DFT results

We ran DFT (r2SCAN) on a H substitutional on O in ordered Hf0.5Zr0.5O2 in P-1 (chemically ordered alloy, 2i lattice site, neighbour shell of 1 Hf, 2 Zr and 1 O with mean radius 2.20 Å) and found that its distance from the H atom to its nearest neighbour, Zr (charge 0) is 2.09 Å, its displacement of the H atom from the lattice site (charge 0) is 0.10 Å, its distance from the H atom to its nearest neighbour, Hf (charge -1) is 2.02 Å and its displacement of the H atom from the lattice site (charge -1) is 0.47 Å.